Calculated properties

We ran HSE06+D3 on CS2 in No. 136 and found that its calculated E_g is 4.06 eV. We ran DFT (PBEsol) on CuAl3As2S2 in P-4m2 and found that its calculated E_g is 1.14 eV. We ran DFT-LDA on the potassium sodium tantalum oxide KNaTa2O6 in No. 38 (+4.5% biaxial strain in the (001) plane) and found that its calculated E_g is 1.84 eV. We ran optB88-vdW on Ga2STe2 in Imm2 (+1.5% biaxial strain in the (100) plane, other dimensions held) and found that its calculated E_g is 1.41 eV. When the molybdenum lead oxide MoPbO2 in No. 156 is calculated with rev-vdW-DF2, the calculated E_g is 0.00 eV. We ran HSE12s on the titanium oxide Ti4O5 in No. 87 (+2% uniaxial strain along [001]) and found that its calculated E_g is 0.00 eV. We ran r2SCAN+D3(BJ) on As2Te5 in No. 12 (+1% biaxial strain in the (100) plane) and found that its calculated E_g is 0.00 eV. When PdO2F in No. 20 (on the lattice of NiO2F) is calculated with r2SCAN meta-GGA, the calculated E_g is 0.00 eV. When C10H6N4O4 in No. 69 is calculated with r2SCAN+D3(BJ), the calculated E_g is 2.18 eV. When Mg4ZnS4Se in No. 1 is calculated with HSE06 hybrid DFT, the calculated E_g is 4.04 eV. When Mg2TiSiN4 in No. 31 is calculated with N12-SX, the calculated E_g is 4.13 eV. When SrZrO3 in Pnma (+2.4% uniaxial strain along [100], other dimensions held) is calculated with DFT-LDA, the calculated E_g is 3.55 eV. When MnAu4Mg3 intermetallic in No. 139 is calculated with r2SCAN meta-GGA, the calculated E_g is 0.00 eV. When W3Se3S2Te in Cm (+4.5% shear strain between [100] and [010]) is calculated with rev-vdW-DF2, the calculated E_g is 0.74 eV. When the calcium lead chloride Ca2PbCl6 in No. 162 (+1.5% biaxial strain in the (0001) plane) is calculated with SOGGA11-X, the calculated E_g is 6.60 eV. We ran HSE06 hybrid DFT on the cesium lutetium bismuth sulfide Cs2Lu2Bi2S in No. 139 (+0.8% uniaxial strain along [100]) and found that its calculated E_g is 0.00 eV.